Computed values

formula, space group, case, theory, formation energy from the elements [eV atom⁻¹]
Ca2NiP2, C2/m, nonmagnetic calculation, r2SCAN+rVV10, -1.0
HfTi5Cr6Ge6, Amm2, -, DFT-r2SCAN, -0.4
CaScCF, P42/mmc, -, DFT-r2SCAN, -1.8
FeGa2AlO6, P-6m2, -, r2SCAN+U, -2.3
CoO(OH), Pmn21, -, r2SCAN+rVV10, -1.3
V3Se5, P21/m, -, r2SCAN+rVV10, -0.9
Cu2Co3O5, Pc, -, r2SCAN+U, -1.0
BaBiCuF7, Pc, -, DFT-r2SCAN, -2.9
RbLiFe2O4, I4/mmm, -, r2SCAN+U, -1.5
V2Al, I4/mmm, -, DFT-r2SCAN, -0.2
ScTi4P5, P-3m1, -, r2SCAN+rVV10, -1.4
BaMn3S4, R-3m, -, DFT-r2SCAN, -1.3
In2Si2O7, C2/m, -, DFT-r2SCAN, -2.5
orthorhombic I, -, -, r2SCAN+rVV10, 0.0
AuGeSe3, P-1, -, r2SCAN+rVV10, -0.1
Fe3IrO6, Ia-3, -, DFT-r2SCAN, -1.4